DFT results

Rh(CH2CHCH2)3* → Rh(CH2CHCH2)2(CH2CHCH)* + H* on Rh(211) precovered with 7.9 NH/nm² (supercell area of 1.78 nm²) was studied in harmonic transition-state theory on r²SCAN+rVV10//rev-vdW-DF2 (remark: the same calculation in rev-vdW-DF2 missed its lab check on clean surfaces' barriers; an adsorbed state may be short-lived; the layer rearranges into a higher form than its reference, and a lower one may exist; the barrier may be too low, as DFT didn't follow the whole path; the slab's lower magnetic state isn't used; may be too fast, as any rise to the separated fragments isn't counted), where its log10 k_fwd (s⁻¹) at 200 °C equals 3.6, its log10 k_fwd (s⁻¹) at 300 °C equals 5.3 and its log10 k_fwd (s⁻¹) at 400 °C equals 6.5.
Within r²SCAN+rVV10//rev-vdW-DF2, CH3C(CH2)CH3(ads) → CH3C(CH2)CH2(ads) + H(ads) on Al/Cu-terminated θ-CuAl2(101) (remark: the same calculation in rev-vdW-DF2 missed its lab check) is found to have an E_TS − E_IS, with the adsorbed reactant as initial state of 0.56 eV and an apparent activation energy relative to the gas-phase reactant of -0.01 eV.
Cl diffusion along the coherent interface of Ir(111) with Ru(0001) (1:1 coincidence cell, rotation angle 0°, Ru strained by 0.5% and 0.5%) was studied in PBEsol (remark: the same calculation in r2SCAN missed its lab check; an idealized interface), where its E(substitutional Cl) − E(most stable Cl state there) equals 0.00 eV and its energy of the Cl–vacancy complex on Ir sites above the most stable Cl configuration there equals 0.74 eV.
Within rev-vdW-DF2, dissociation of adsorbed Cu(CH3CH(CH3)NC(CH2)NCH(CH3)CH3) into adsorbed Cu and adsorbed CH3CH(CH3)NC(CH2)NCH(CH3)CH3 on the Al/Cu-terminated (001) surface of η2-CuAl, indexed with b < c < a (remark: this method puts whole depositions too far uphill) is found to have a ΔE_rxn (species adsorbed separately) of 0.00 eV.
Within r²SCAN-D4//ωB97X-D3(BJ), the gas-phase conversion of WH3F3 to WH4F2 via protonolysis by H2 with release of HF (remark: the same calculation in ωB97M-V missed its lab check on transition metals' reaction enthalpies) is found to have an enthalpy of reaction at 298 K of 125.0 kJ/mol.
Within optB86b-vdW, parallel-stacked bilayer WSi2N4 (AbBcBbA BcCaCcB) (-2% in-plane biaxial strain, sites labeled bottom to top, uppercase for anions and lowercase for cations) (remark: not checked against measurements) is found to have a valence band maximum with respect to the top-surface vacuum level of -5.477 eV and a conduction band edge E_c relative to the vacuum level on the upper side of -3.087 eV.
Within r²SCAN (VASP), interstitial Li at the intrinsic stacking fault on (111) in InP (F-43m) (charge q = +1, vs. its ground-state bulk site on the polar fault's lower-energy side) (remark: not checked against measurements; uncertain by about 0.005 eV from the potential step across the fault) is found to have a site energy at 1.3 Å from the fault center toward the anion face, next to 3 P of 0.205 eV, a site energy at 1.6 Å from the fault center toward the anion face, next to 4 P and 1 In of 0.576 eV, an E_site (2.1 Å from the fault midplane toward the cation face, neighbors: 3 P) of 0.193 eV, a site energy E_site for a position adjacent to 4 In and 6 P, offset 4.7 Å from the middle of the fault toward the cation-polar face of 0.510 eV, a site energy at 4.7 Å from the fault center toward the anion face, next to 4 P of 0.023 eV and an E_site (5.6 Å from the fault midplane toward the cation face, neighbors: 4 P) of -0.001 eV.
A Zn-on-In substitution neighboring an In monovacancy in bixbyite In2O3 (on In bonded to 6 O at 2.18 Å on average and In bonded to 6 O at 2.19 Å on average, magnetization 0 μB per cell at charge -2 and 1 μB per cell at charge -3, not the lowest-energy form at charge -2) was studied in DD-r²SCAN (remark: one charge is never the lowest (negative U); the pair isn't bound at some charges), where its generalized coordinate change ΔQ, charge states -2/-3 equals 7.35 amu^½ Å and its largest single-atom relaxation between charge states -2 and -3 equals 1.35 Å.
Within ωB97M-V/C-PCM//B3LYP-D4, Si–Ge bond cleavage in Si(GeH3)(OH)2-GeH3 (a cluster model of SiGe) by F⁻ in aqueous solution (explicit solvation by 2 further H2O, 1 mol dm⁻³ etchant, by an associative mechanism) (remark: this method missed its lab check; ωB97M-V's barriers for Ge and SiGe are far above those from measured etch rates) is found to have a ΔG‡(25 °C, largest rise from reactants or any earlier minimum) of 16.4 kJ/mol and a base-10 logarithm of the per-bond Eyring rate in s⁻¹ at 25 °C and an etchant concentration of 1 mol L⁻¹ of 9.9.
O interstitial near the amorphous HfO2/amorphous SiO2 interface (host a-HfO2, depth from interface 2: 3.4 Å, bonded neighbors: 2 O at q = +2, 4 Hf at q = -2) was studied in HSE06 (remark: one site in one model), where its spin-only total magnetic moment of the supercell, charge state 0 equals 0.00 μ_B, its nearest-neighbor distance of the O atom, to O, charge state 0 equals 1.448 Å and its intrinsic atomic orbital charge, O atom, q = 0 equals -0.40 e.
MoOCl4(ads) → MoCl4(ads) + O(ads) on Mo(321) at a Cl precoverage of 7.2 nm⁻² (supercell area of 1.11 nm²) was studied in rev-vdW-DF2 (remark: this method missed its lab check on clean surfaces' barriers; the layer rearranges into a higher form than its reference, and a lower one may exist; any barrier to entering the layer is left out; further bonds break past the saddle), where its apparent activation energy relative to the gas-phase reactant equals -2.86 eV.
Within LAK on r²SCAN geometries, an O atom (bonded to 2 Ga and 1 Zn; 3.43 Å from the defect) at an O vacancy (charge +2; the missing O was bonded to 2 Ga and 1 Zn; nearest metals Ga at 1.8 Å, Zn at 2.3 Å, Ga at 2.4 Å, Ga at 3.1 Å and Ga at 3.1 Å) in amorphous Ga-Zn oxide (Ga:Zn = 2:1) (remark: such values missed their lab check; a learned potential made the glass) is found to have a ¹⁷O quadrupole coupling constant (C_Q) of 4.58 MHz.
Within rev-vdW-DF2, the band of the O-H stretch of weakly hydrogen-bonded OH bonded to Si (the lower in wavenumber of 2 such; 2 modes per cell) at the reacting site before the step O-H* + SiMe3(NEt2) → O-SiMe2(NEt2)* + CH4 on hydroxylated (101) face of α-cristobalite SiO2 with 4.9 OH nm⁻² present as single silanols (1.6 nm² surface cell) (remark: not checked against measurements) is found to have an integrated IR absorption intensity per cell, polarised along the surface normal of 33 km/mol.
Within HSE06, a Pd-on-Al substitution in ordered Ga0.125Al0.875N (Cm) (alloy with ordered site occupancy, 2a crystallographic site with 4 adjacent nitrogen atoms, 1.90 Å away on average, μ_i set to the energy per atom of each pure element) (remark: a hybrid suits this metal reservoir poorly; not checked against measurements) is found to have a ΔH_f (E_F = E_VBM + E_g/2) of 7.04 eV, a lowest-formation-energy charge state at midgap of -1 e, a formation energy at the VBM for charge state +2 of 6.14 eV, a formation energy at the VBM for charge state +1 of 6.25 eV, a formation energy at the VBM for charge state 0 of 7.25 eV and a formation energy at the VBM for charge state -1 of 9.65 eV.
Within HISS, a Pd-on-Ge substitution in argutite (GeO2) (μ_tot(q = 0) = 0 μB, μ_tot(q = -1) = 1 μB) (remark: such values missed their lab check) is found to have an energy released on relaxing charge state 0 from the equilibrium geometry of charge state -1 to its own of 1.16 eV, a S_HR in charge state 0, from the geometry of charge state -1 of 16, an effective mode energy in charge state 0, one-dimensional 0/-1 configuration coordinate of 69 meV, an energy released on relaxing charge state -1 from the equilibrium geometry of charge state 0 to its own of 1.23 eV, a S_HR in charge state -1, from the geometry of charge state 0 of 17 and an effective mode energy in charge state -1, one-dimensional 0/-1 configuration coordinate of 68 meV.
Within HSE06+rVV10 on r²SCAN+rVV10 geometries, one Cr adatom on free-standing monolayer 1H-MoS2 with two S vacancies, one per face at the closest possible separation, under 2% biaxial tensile strain (adsorption geometry, 79-atom sheet under periodic boundary conditions) is found to have a HOMO energy relative to the vacuum level on the atom's side of -5.80 eV and a lowest unoccupied molecular orbital (LUMO) energy with respect to the vacuum on the atom's side of the sheet of -4.60 eV.
SiGe cluster model Si(GeH3)3-H undergoing Si-H oxidation by aqueous ClO⁻ (microsolvated by 3 additional H2O, c(etchant) = 1 mol/L, oxidation in multiple steps) was studied in ωB97M-V/SMD//B3LYP-D4 (remark: this method missed its lab check; only the oxidant's O transfer was searched, and its Cl transfer may be much faster), where its gas-phase electronic term ΔE‡_gas of the Gibbs energy of activation at 25 °C equals -31.8 kJ/mol, its continuum solvation term of the activation Gibbs energy ΔG‡ at 25 °C equals 73.1 kJ/mol, its zero-point component ΔE_ZPE of the Gibbs activation energy at 25 °C equals 2.1 kJ/mol, its thermal enthalpy component of the free energy barrier at 25 °C equals 0.4 kJ/mol and its contribution of the entropy of activation to ΔG‡ at 25 °C (−TΔS‡) equals 56.4 kJ/mol.
Within rev-vdW-DF2, an ordered monolayer of the thiol C6H5F9S (R-SH → RS* + H*, R = 1H,1H,2H,2H-perfluorohexyl, H* on a surface anion) on pristine GaN(10-10) (remark: not checked against measurements; a small difference, which magnifies errors) is found to have a differential reaction energy per molecule from 2.03 to 2.43 molecules/nm² (negative = favorable) of -2.8 eV and a differential reaction energy per molecule from 2.43 to 3.04 molecules/nm² (negative = favorable) of -3.2 eV.
Within PBEsol + non-self-consistent spin-orbit coupling on rescaled r²SCAN geometries, a free-standing 1.11 nm thick (001) film of HfAl3 (I4/mmm) (tI8 D0₂₂ lattice, 5 layers thick, both surfaces Al-terminated, at 300 K, conduction along [110]) (remark: not checked against measurements) is found to have a G_ball/W (ΔE_F = -0.2 eV) of 6.12 G₀/nm, a G_ball/W (ΔE_F = -0.1 eV) of 6.20 G₀/nm, a G_ball/W (ΔE_F = +0.1 eV) of 6.54 G₀/nm and a G_ball/W (ΔE_F = +0.2 eV) of 5.47 G₀/nm.
The 16 non-hydroxyl O atoms (those within 4 Å of the defect) at interstitial H (charge +1; as a hydroxyl; nearest metals Ga at 2.4 Å, Ga at 2.4 Å, Ga at 2.6 Å, Ga at 2.7 Å and Ga at 3.4 Å) in a-Ga2O3 was studied in r²SCAN (remark: not checked against measurements; a learned potential made the glass; without the cell's charged background, about 0.2 eV higher per unit of positive charge), where its site-averaged initial-state O 1s CLBE shift relative to the same sites without the defect equals 0.17 eV.
Within r²SCAN, a Ga atom (bonded to 4 O; 2.64 Å from the defect) at an O vacancy (charge +2; the missing O was bonded to 1 In and 2 Ga; nearest metals Ga at 2.1 Å, In at 2.1 Å, Ga at 2.6 Å, Ga at 3.0 Å and In at 3.5 Å) in amorphous In-Ga-Zn-O (In:Ga:Zn = 1:4:1) (remark: such values missed their lab check; a learned potential made the glass) is found to have a NQCC C_Q for Ga-71 of 27.1 MHz and an electric-field-gradient (EFG) asymmetry η of 0.52.
Within HISS, a Be-on-Si substitution neighboring a Cl-on-C substitution in 4H-SiC (at the h site of C and the k site of Si, spin moment 1 μB in charge state 0 and 0 μB in charge state -1) (remark: depends on the cell's size; such values missed their lab check) is found to have an emission linewidth at 0 K for hole capture by the -1 charge state of 0.53 eV.
TaSi2 (P6222) (C40-type, [10-10] tensile loading, transverse and shear stresses relaxed) was studied in r²SCAN, where its strain energy at 1% tensile strain equals 1.5 meV per atom, its strain energy at 2.5% tensile strain equals 9.3 meV per atom, its strain energy at 5% tensile strain equals 34.3 meV per atom, its strain energy at 7.5% tensile strain equals 71.4 meV per atom, its strain energy at 10% tensile strain equals 117.1 meV per atom and its strain energy at 12.5% tensile strain equals 168.5 meV per atom.
The reaction Sc(acnac)* + F* + Hacnac(g) → Sc(acnac)2* + HF(g) (acnac = 4-iminopent-2-en-2-olate) at a top Sc atom (originally bonded to 5 F) on ScF3(100) at its fivefold site (1.62 nm² cell) was studied in ωB97M-V//r²SCAN+rVV10 (remark: not checked against measurements; a state may be metastable; includes a rearrangement of the surface), where its reaction energy ΔE for taking up the ligand equals 0.66 eV.